Calculated properties

| Crystal | Space group | Theory | Absorption of a small sphere in water (400 to 700 nm) [μm²/μm³] | Absorption of a small sphere in water (700 to 1350 nm) [μm²/μm³] |
|---|---|---|---|---|
| FeNi4Ir | Cmmm | DFT-r2SCAN | 11 | 3.1 |
| La2CuGa | Pmmn | DFT-r2SCAN | 16 | 3.7 |
| MgIrPdIn | F-43m | DFT-r2SCAN | 25 | 5.7 |
| LaPtCuAl5 | Imm2 | DFT-r2SCAN | 12 | 4.7 |
| Ca5Zn3 | P4/mmm | DFT-r2SCAN | 47 | 5.4 |
| YCu2ZnGa | Imm2 | DFT-r2SCAN | 29 | 3.2 |
| La2Rh6B | Fm-3m | DFT-r2SCAN | 18 | 5.8 |
| CaMgZnGa2 | I-4m2 | DFT-r2SCAN | 17 | 7.6 |
| YPdIn5 | P4/mmm | DFT-r2SCAN | 14 | 4.4 |
| La2MnAgC | P4/mmm | DFT-r2SCAN | 21 | 8.4 |
| Mg2RhBi5 | Cmcm | r2SCAN+rVV10 | 13 | 4.0 |
| NiRu2IrAl4 | R-3m | DFT-r2SCAN | 17 | 7.6 |
| Sc2Mg2Ag3 | R-3m | DFT-r2SCAN | 22 | 5.8 |
| SrAg2AlSi | Imm2 | DFT-r2SCAN | 14 | 7.7 |